Pb$_{3}$HfNb$_{2}$O$_{9}$ in Cmmm (+2.4% biaxial strain parallel to (001), zero out-of-plane strain) was studied in SevenNet-0 (machine-learned potential), where its energy relative to the unstrained structure equals 18.07 meV/atom and its mean in-plane stress (negative in compression) equals 7.925 GPa.
SRO in Imma (+1.5% biaxial strain parallel to (001), zero out-of-plane strain) was studied in PET-OMat-S (machine-learned potential), where its energy relative to the unstrained structure equals 5.876 meV/atom and its mean in-plane stress (negative in compression) equals 4.882 GPa.
Within SevenNet-l3i5 (machine-learned potential), Pr₂TiAlO₆ in R3̄ (uniaxial strain ε = +0.5% along [0001]) is found to have an energy relative to the unstrained structure of 0.175 meV/atom and a uniaxial stress σ (positive in tension) of 0.948 GPa.
AgNO2 in Imm2 (+2.4% uniaxial strain along [100], other dimensions held) was studied in PET-MAD-S 1.6+D3(BJ) (machine-learned potential), where its energy relative to the unstrained structure equals 0.699 meV/atom and its uniaxial stress σ (positive in tension) equals 0.717 GPa.